Calculated properties

crystal; symmetry; system; theory; remark; result; observed
InBP2; No. 160; -; PBE+D3; -; density of states within about 0.2 eV of the Fermi level 0.063 states/eV per atom; -
Ta3Al5; No. 47; under biaxial strain of +1.2% in the (010) plane; DFT-PBE; -; "density of states within about 0.2 eV of the Fermi level 0.483 states/eV per atom; energy relative to the unstrained cell 2.951 meV/atom; mean in-plane stress, positive in tension 2.428 GPa"; -
TiNbCu4Al2; No. 123; -; DFT-PBEsol; -; density of states within about 0.2 eV of the Fermi level 0.495 states/eV per atom; -
Ba2ZrTe4; No. 139; under biaxial strain of -2.4% in the (001) plane; DFT (LDA); doubtful; density of states within about 0.2 eV of the Fermi level 0.081 states/eV per atom; -
NiAl2; No. 139; -; PBE+SOC; -; "density of states within about 0.2 eV of the Fermi level 0.271 states/eV per atom; mean Fermi velocity 7.788 10⁵ m/s"; -
TiS; P63mc; -; DFT-PBEsol; doubtful; density of states within about 0.2 eV of the Fermi level 0.571 states/eV per atom; -
AuAg; No. 59; -; DFT-PBE; -; "density of states within about 0.2 eV of the Fermi level 0.285 states/eV per atom; mean Fermi velocity 11.32 10⁵ m/s"; -
Sr2FeBiO6; No. 123; -; DFT-r2SCAN; -; "density of states within about 0.2 eV of the Fermi level 0.102 states/eV per atom; spin polarisation near the Fermi level 50.59 %; largest spin moment on one atom 3.903 μB"; -
TaW2MoP4; No. 38; -; DFT-PBEsol; -; density of states within about 0.2 eV of the Fermi level 0.381 states/eV per atom; -
PtSi; Pm-3m; on the lattice of CoSi; RPBE; -; "density of states within about 0.2 eV of the Fermi level 0.224 states/eV per atom; mean Fermi velocity 11.73 10⁵ m/s; shear modulus (Hill average) 71.48 GPa; Young's modulus (Hill average) 206.8 GPa; elastic constant C11 651.1 GPa; elastic constant C12 640.7 GPa"; -
ZrNbN2; No. 123; -1% axial strain in the [001] direction; rev-vdW-DF2; -; "density of states within about 0.2 eV of the Fermi level 0.451 states/eV per atom; energy relative to the unstrained cell 2.038 meV/atom; uniaxial stress, positive in tension -5.410 GPa"; -
AgCu2Sn; F-43m; -; DFT-PBEsol; -; "density of states within about 0.2 eV of the Fermi level 0.236 states/eV per atom; mean Fermi velocity 11.20 10⁵ m/s"; -
Ta2VC3; No. 71; under biaxial strain of +1.2% in the (001) plane; DFT-r2SCAN; -; "density of states within about 0.2 eV of the Fermi level 0.439 states/eV per atom; energy relative to the unstrained cell 6.307 meV/atom; mean in-plane stress, positive in tension 7.864 GPa"; -
NaCl-type HfC; -; -; DFT-r2SCAN; -; "density of states within about 0.2 eV of the Fermi level 0.121 states/eV per atom; shear modulus (Hill average) 195.3 GPa; Young's modulus (Hill average) 463.2 GPa; elastic constant C11 521.2 GPa; elastic constant C12 107.9 GPa; elastic constant C44 188.2 GPa"; shear modulus = 193 GPa (300 K), Young's modulus = 420 GPa (rocksalt, 298 K), C11 = 500 GPa (B1 NaCl, 298 K), C12 = 114 GPa (B1 NaCl, 298 K), C44 = 180 GPa (B1 NaCl, 298 K)
TiCu; No. 187; (0001) biaxial strain, ε∥ = -2.4%, ε⊥ = 0; DFT (LDA); -; "density of states within about 0.2 eV of the Fermi level 0.861 states/eV per atom; mean Fermi velocity 3.438 10⁵ m/s"; -
epsilon-W2C; -; -; r²SCAN+SOC; -; "density of states within about 0.2 eV of the Fermi level 0.522 states/eV per atom; energy relative to the Pbcn structure 12.22 meV/atom"; -
rock-salt TiC; No. 225; -; WC; -; "density of states within about 0.2 eV of the Fermi level 0.150 states/eV per atom; mean Fermi velocity 5.614 10⁵ m/s; shear modulus (Hill average) 191.4 GPa; Young's modulus (Hill average) 463.8 GPa; elastic constant C11 553.3 GPa; elastic constant C12 124.8 GPa"; shear modulus = 188.51 GPa, Young's modulus = 460 GPa (cubic, ceramic, approximate), C11 = 512 GPa (single crystal), C12 = 113 GPa (cubic, single crystal, 298 K)
CdSnO2; No. 187; -; rVV10; -; density of states within about 0.2 eV of the Fermi level 0.262 states/eV per atom; -
fcc Pt; -; -; DFT-PBEsol; -; "density of states within about 0.2 eV of the Fermi level 1.780 states/eV per atom; mean Fermi velocity 4.322 10⁵ m/s; shear modulus (Hill average) 64.80 GPa; Young's modulus (Hill average) 180.7 GPa; elastic constant C11 351.8 GPa; elastic constant C12 251.7 GPa"; shear modulus = 61 GPa (fcc, commercial purity), Young's modulus = 168 GPa (293 K), C11 = 347 GPa (fcc), C12 = 250.7 GPa (cubic, single crystal)
BaTaO3; No. 221; (111) biaxial strain, ε∥ = +3%, ε⊥ = 0; DFT-PBEsol; -; density of states within about 0.2 eV of the Fermi level 0.263 states/eV per atom; -
hexagonal GeSb2Te4; No. 166; -; LAK; doubtful; density of states within about 0.2 eV of the Fermi level 0.303 states/eV per atom; -
PbCaZrNbO6; No. 216; -; DFT-PBEsol; -; density of states within about 0.2 eV of the Fermi level 0.323 states/eV per atom; -
HfRuN2; No. 156; keeping the HfNbN2 lattice; r²SCAN+rVV10; doubtful: the cells may differ in a second way, such as a distortion that only some of them made, so their differences needn't come from the stated change; density of states within about 0.2 eV of the Fermi level 0.156 states/eV per atom; -
VTaGe2; No. 166; -; TPSS; -; "density of states within about 0.2 eV of the Fermi level 1.050 states/eV per atom; mean Fermi velocity 2.149 10⁵ m/s; spin polarisation near the Fermi level 41.99 %; largest spin moment on one atom 1.193 μB"; -
Pb2SiC; No. 8; -; DFT-PBE; -; density of states within about 0.2 eV of the Fermi level 0.373 states/eV per atom; -
VWS3Se; No. 156; -; optB88-vdW; -; "density of states within about 0.2 eV of the Fermi level 0.386 states/eV per atom; spin polarisation near the Fermi level -37.68 %; largest spin moment on one atom 0.572 μB"; -
NbV2W3; Cmmm; -; DFT-PBE; doubtful: the k-mesh, or the interpolation on it, may be too coarse; density of states within about 0.2 eV of the Fermi level 0.763 states/eV per atom; -
Pb2FeNbO6; No. 123; under biaxial strain of +1.6% in the (001) plane; DFT-r2SCAN; -; "density of states within about 0.2 eV of the Fermi level 0.088 states/eV per atom; spin polarisation near the Fermi level -55.37 %; largest spin moment on one atom 4.129 μB; energy relative to the unstrained cell 5.785 meV/atom; mean in-plane stress, positive in tension 4.666 GPa"; unstrained PbFe0.5Nb0.5O3 (alloy, rhombohedral perovskite, R3): ordered moment = 2.55 μB (polycrystal, for Fe, 4.2 K, neutron diffraction)
PbSrGe2O6; P4/mmm; on the lattice of BaSrGe2O6; PBE+D3(BJ); doubtful; density of states within about 0.2 eV of the Fermi level 0.057 states/eV per atom; -
Mo3Pd; No. 221; -; SCAN; -; density of states within about 0.2 eV of the Fermi level 0.754 states/eV per atom; -
antiperovskite Fe3AlC; -; -; DFT-r2SCAN; -; "density of states within about 0.2 eV of the Fermi level 0.762 states/eV per atom; spin polarisation near the Fermi level -53.32 %; largest spin moment on one atom 2.106 μB"; -
TaWAs2; No. 25; (100) biaxial strain, ε∥ = -3.6%, ε⊥ = 0; DFT-r2SCAN; -; "density of states within about 0.2 eV of the Fermi level 0.349 states/eV per atom; mean Fermi velocity 4.646 10⁵ m/s; energy relative to the unstrained cell 75.28 meV/atom; mean in-plane stress, positive in tension -21.76 GPa"; -